1. surface reaction O₃_ads → O₂_ads + O_ads on Ru(0001) with 2.9 × 10¹⁴ cm⁻² of preadsorbed C₂H₅, A = 1.02 nm²: harmonic transition-state theory on RPBE//rev-vdW-DF2 (remark: an adsorbed state may be short-lived; it may split as it lands; the layer rearranges into a higher form than its reference, and a lower one may exist; the search may have missed a lower arrangement of the layer; no saddle, as the path falls straight to the products; may be too fast, as any rise to the separated fragments isn't counted; a reactant or product has no intact minimum) log10 of the backward rate constant in s⁻¹ (300 °C, per site at unit coverages) -14.6
2. conversion of adsorbed CpRh(cod) into adsorbed CpRh(cyclo[CCH₂CH₂CHCHCH₂CH₂CH]) plus adsorbed H on rhodium (100), cod: 1,5-cyclooctadiene: harmonic transition-state theory on optB88-vdW//rev-vdW-DF2 (remark: the same calculation in rev-vdW-DF2 missed its lab check on barriers; an adsorbate's ring lies on the surface, and has nearly left its metal; only an estimate, as no saddle converged) log10 of the backward rate constant in s⁻¹ (300 °C, per site at unit coverages) -9.5